First-principles data

BaLa2In2Se7 (space group Pbam) was studied in vdW-DF3-opt2, where its computed band gap equals 0.6 eV.